Simulation summary

Within DFT-LDA, SrCuSn [No. 194] (constrained to the SrCuGe lattice) is found to have a density of states within about 0.2 eV of the Fermi level of 0.706 states/eV per atom.
Within DFT (PBEsol), YCu4Al2 [No. 139] is found to have a density of states within about 0.2 eV of the Fermi level of 0.382 states/eV per atom, a shear modulus (Hill average) of 57.39 GPa, a Young's modulus (Hill average) of 148.6 GPa, an elastic constant C11 of 221.4 GPa, an elastic constant C12 of 91.73 GPa and an elastic constant C13 of 55.17 GPa.
HfIn3N4 [Pm-3m] (+1.6% biaxial strain in the (110) plane, other dimensions held) was studied in r2SCAN meta-GGA, where its density of states within about 0.2 eV of the Fermi level equals 0.270 states/eV per atom, its energy relative to the unstrained cell equals 8.071 meV/atom and its mean in-plane stress, positive in tension equals 6.186 GPa.
ordered BaGa0.5Al0.5 [No. 160] (ε_biax = +1.5% in the (0001) plane) was studied in DFT-LDA, where its density of states within about 0.2 eV of the Fermi level equals 0.735 states/eV per atom, its energy relative to the unstrained cell equals 3.655 meV/atom and its mean in-plane stress, positive in tension equals 0.995 GPa.
Ni2CuSn [No. 139] (ε_biax = +2% in the (001) plane) was studied in r2SCAN meta-GGA, where its density of states within about 0.2 eV of the Fermi level equals 0.587 states/eV per atom, its mean Fermi velocity equals 5.261 10⁵ m/s, its energy relative to the unstrained cell equals 1.143 meV/atom and its mean in-plane stress, positive in tension equals 0.567 GPa.
IrRhZnAl [No. 216] (under biaxial strain of -2.4% in the (110) plane, other dimensions fixed) was studied in optB88-vdW, where its density of states within about 0.2 eV of the Fermi level equals 0.247 states/eV per atom, its mean Fermi velocity equals 9.192 10⁵ m/s, its energy relative to the unstrained cell equals 25.92 meV/atom and its mean in-plane stress, positive in tension equals -13.38 GPa.
Within DFT (PBEsol), MgRuGa [No. 47] is found to have a density of states within about 0.2 eV of the Fermi level of 0.609 states/eV per atom, a mean Fermi velocity of 4.422 10⁵ m/s, a shear modulus (Hill average) of 52.75 GPa, a Young's modulus (Hill average) of 136.1 GPa, a Poisson's ratio (Hill average) of 0.290 and a longitudinal speed of sound in a polycrystal of 5.444 km/s.
Within HSE06 hybrid DFT, Ni2AuGa [P4/mmm] (+1.2% biaxial strain in the (001) plane) is found to have a density of states within about 0.2 eV of the Fermi level of 0.176 states/eV per atom, a mean Fermi velocity of 4.904 10⁵ m/s, an energy relative to the unstrained cell of 2.241 meV/atom and a mean in-plane stress, positive in tension of 2.073 GPa.
Within r2SCAN meta-GGA, MgSi4 [No. 87] is found to have a density of states within about 0.2 eV of the Fermi level of 0.340 states/eV per atom, a Drude plasma energy (mean over directions) of 9.031 eV, a Drude plasma energy (in the basal plane) of 8.123 eV, a Drude plasma energy (along c) of 10.62 eV, a resistivity times mean free path, ρλ (mean over directions) of 7.914 10⁻¹⁶ Ω m² and a resistivity times mean free path, ρλ (in the basal plane) of 9.200 10⁻¹⁶ Ω m².
CoSi [Pnma] (-0.5% uniaxial strain along [010]) was studied in DFT-LDA, where its density of states within about 0.2 eV of the Fermi level equals 0.565 states/eV per atom, its energy relative to the unstrained cell equals 0.123 meV/atom and its uniaxial stress, positive in tension equals -0.562 GPa.
Within DFT (PBEsol), TiCoZn [No. 63] is found to have a density of states within about 0.2 eV of the Fermi level of 0.587 states/eV per atom, a shear modulus (Hill average) of 73.22 GPa, a Young's modulus (Hill average) of 191.7 GPa, a Poisson's ratio (Hill average) of 0.309, a longitudinal speed of sound in a polycrystal of 6.022 km/s and a transverse speed of sound in a polycrystal of 3.164 km/s.
W2HfSi2C5 [No. 156] (constrained to the W2TiSi2C5 lattice) was studied in optB88-vdW, where its density of states within about 0.2 eV of the Fermi level equals 0.525 states/eV per atom.
ZrPt2SSe5 [P3m1] (+2.25% uniaxial strain along [0001], other dimensions held) was studied in LDA+SOC, where its density of states within about 0.2 eV of the Fermi level equals 0.142 states/eV per atom.
CaNiBN [No. 129] was studied in HSE06 hybrid DFT, where its density of states within about 0.2 eV of the Fermi level equals 0.097 states/eV per atom.
BaSr3Pd [No. 221] was studied in DFT (PBEsol) (remark: doubtful), where its density of states within about 0.2 eV of the Fermi level equals 0.833 states/eV per atom.
Within DFT (PBEsol), SrMgAgSn2 [No. 119] (-3% uniaxial strain parallel to [001]) is found to have a density of states within about 0.2 eV of the Fermi level of 0.225 states/eV per atom and a uniaxial stress, positive in tension of -2.340 GPa.
RuSn2 [I4/mcm] (+2% biaxial strain in the (110) plane) was studied in optB88-vdW, where its density of states within about 0.2 eV of the Fermi level equals 0.717 states/eV per atom, its energy relative to the unstrained cell equals 9.295 meV/atom and its mean in-plane stress, positive in tension equals 3.415 GPa.
Within WC, Zr2RuCo3 [No. 166] is found to have a density of states within about 0.2 eV of the Fermi level of 1.170 states/eV per atom.
ordered Ta2.5Nb0.5C2 [No. 83] (at 3 gigapascals) was studied in r2SCAN+SOC, where its density of states within about 0.2 eV of the Fermi level equals 0.383 states/eV per atom.
Nb3Ni [No. 223] (constrained to the Nb3Pt lattice) was studied in DFT (PBEsol), where its density of states within about 0.2 eV of the Fermi level equals 1.191 states/eV per atom and its largest spin moment on one atom equals 0.000 μB.
Within DFT (PBEsol), Ni3CuAl2 [No. 123] is found to have a density of states within about 0.2 eV of the Fermi level of 0.516 states/eV per atom, an elastic constant C11 of 179.4 GPa, an elastic constant C12 of 187.1 GPa, an elastic constant C13 of 170.0 GPa, an elastic constant C33 of 216.9 GPa and an elastic constant C44 of 127.5 GPa.
Within r2SCAN+SOC, PtCdAg2 [P4mm] is found to have a density of states within about 0.2 eV of the Fermi level of 0.278 states/eV per atom and a mean Fermi velocity of 10.19 10⁵ m/s.
ordered In0.6Ga0.4Sb [No. 160] was studied in SG4, where its density of states within about 0.2 eV of the Fermi level equals 0.044 states/eV per atom.
Within r2SCAN meta-GGA, PdIn2 [No. 140] (ε_biax = -1.6% in the (100) plane) is found to have a density of states within about 0.2 eV of the Fermi level of 0.364 states/eV per atom, an energy relative to the unstrained cell of 3.842 meV/atom and a mean in-plane stress, positive in tension of -1.645 GPa.